We ran DFT-r2SCAN on TeO3 (tellurium trioxide) (Im-3, cubic) and found that its bulk modulus K is 132 GPa.
When Al8Ru4Fe3 (R-3m, rhombohedral) is calculated with DFT-r2SCAN, the atomic volume is 13.6 Å3/atom.
When Ni2MnLa (P2/c, monoclinic) is calculated with DFT-r2SCAN, the calculated bandgap is 0.00 eV.
When AgRuV2 (P4/mmm, tetragonal) is calculated with DFT-r2SCAN, the calculated bandgap is 0.00 eV.